| Formula | System | Theory | Remark | Transition-state energy relative to the separated reactants [eV] |
|---|---|---|---|---|
| α-cristobalite SiO2(101) with single silanols (one OH per surface Si) at 4.9 per nm² | reaction O-Ni(dmamp)* + H2O → O-Ni(OH)* + Hdmamp (co-reactant's ligand exchange; following O-H* + Ni(dmamp)2 → O-Ni(dmamp)* + Hdmamp; the grafted Ni is bonded to one O and one OH of the surface; dmamp = 1-dimethylamino-2-methyl-2-propoxo), periodic surface cell, 1.63 nm² | ωB97M-V//r2SCAN+rVV10 | r2SCAN+rVV10 missed its lab check on barriers; a lower path may exist; a spin crossing wasn't calculated; its electronic state is in doubt; the reference surface isn't in its lowest form; the reference surface relaxed to a lower form | 0.14 |